First-principles data

[AM05] Fe2Co3Ag3 (P4mm) (remark: doubtful: it includes the strain energy of another functional's geometry): heat of formation = 0.29 eV atom⁻¹
[AM05] CoMn2Ni2 (No. 107) (remark: doubtful: it includes the strain energy of another functional's geometry): heat of formation = 0.01 eV atom⁻¹
[PBEsol] W2SSe3 (P3m1) (remark: doubtful: it includes the strain energy of another functional's geometry): heat of formation = -0.67 eV atom⁻¹
[PET-OMat-S (machine-learned potential)] Mn3Ni3Sn2 (P4mm): heat of formation = -0.04 eV atom⁻¹